Computed values

Task: estimate the GGA-PBEsol result for the neutral Rh vacancy in Cu₂In₂NiRhZr₂ (P-4m2) (32-atom supercell, referenced to the pure elements).
Answer: defect formation energy 1.51 eV

Q: What does HSEsol give for La replacing Ti in Cu3Au-type Ir₃Ti (1/8 substitution)?
A: The density of states within about 0.4 eV of the Fermi energy is 0.535 states/eV per atom.

Q: What does r²SCAN give for neutral As on the S site in As₄S₃SiY₈ (R-3m) (32-atom supercell, referenced to the pure elements)?
A: The defect formation energy is 1.10 eV.

Q: What does MACE-MPA-0 (machine-learned potential) give for a neutral Ca self-interstitial in Ca₂IrO₄ (Cmmm) (28-atom supercell, referenced to the pure elements)?
A: The defect formation energy is -3.22 eV.

Q: What does HSEsol give for Hg₅Mn₂ (P4/mbm)?
A: The calculated band-gap energy is 0.00 eV.

Q: What does vdW-DF3-opt1 give for the neutral vanadium vacancy (site 2 of 2) in AuC₂CuV₄ (P-6m2) (simulation box of 32 atoms)?
A: The density of states within about 0.4 eV of the Fermi energy is 0.755 states/eV per atom.

Q: What does HSE06 give for AsCaK (100) (P4/nmm) (5.1 Å thick film)?
A: The average nearest-neighbour interatomic distance is 2.942 Å, the geometric slab thickness excluding atomic radii is 2.779 Å and the minimum interatomic distance is 2.849 Å.

Q: What does vdW-DF-cx give for neutral As on the Sb site (site 1 of 3) in As₅Ga₃In₅Sb₃ (Cm) (48-atom supercell, referenced to the pure elements) (remark: doubtful: it includes the strain energy of another functional's geometry)?
A: The defect formation energy is -0.55 eV.